DFT results

crystal & space group & expt. & theory & remark & E$_{form}$ [eV/atom] \\
\hline
rhombohedral Tl$_2$PbMo$_2$O$_8$ & R-3m, No. 166 & - & DFT-PBEsol & - & -1.67 \\
TeS2 & P212121 & - & r²SCAN-L & doubtful: it includes the strain energy of another functional's geometry & 0.13 \\
trigonal Mg$_2$Cu & P-3m1, No. 164 & Mg2Cu (Fddd): formation enthalpy = -6.95 kcal/mol (298 K) & PET-OMat-S (machine-learned potential) & - & 0.10 \\
tetragonal Ca$_2$Pd$_3$AgSn$_4$ & P-4m2, No. 115 & - & optB88-vdW & doubtful: it includes the strain energy of another functional's geometry & -0.54 \\
TiPt3S8 & C2/m & - & SevenNet-0 (machine-learned potential) & doubtful: it includes the strain energy of another functional's geometry & -0.57 \\
tetragonal CeCoNiSb$_2$ & P4/nmm, No. 129 & - & SOGGA & doubtful: it includes the strain energy of another functional's geometry & -0.62 \\
orthorhombic CaLaGaGe & Amm2, No. 38 & - & vdW-DF3-opt1 & - & -0.73 \\
trigonal Ta$_3$CoNi$_2$Si$_3$ & P3m1, No. 156 & - & BLYP & doubtful: it includes the strain energy of another functional's geometry & -0.13 \\
tetragonal U$_2$Cu$_4$Bi$_5$ & I4/mmm, No. 139 & - & DFT-PBEsol & not the ground state & 0.15 \\
Cs4Ag2AsSb & Amm2 & - & DFT-PBEsol & - & -0.38 \\
SrBiPO6 & P312 & - & SevenNet-0 (machine-learned potential) & - & -1.77 \\
GeO2 & Fm-3m & GeO2 (amorphous): formation enthalpy = -540 kJ/mol & SevenNet-l3i5 (machine-learned potential) & - & -1.00 \\
Nb2BiO6 & C2/m & - & OFR2 & doubtful: it includes the strain energy of another functional's geometry & -2.31 \\
cubic Mg$_2$Ta$_2$O$_7$ & Fd-3m, No. 227 & - & SCAN & - & -2.95 \\
tetragonal Ca$_3$In$_2$O$_6$ & I4/mmm, No. 139 & - & DFT-PBEsol & - & -2.22 \\
AgNi2IO6 & R3 & - & hybrid DFT (HSE06) & not the ground state & -0.68 \\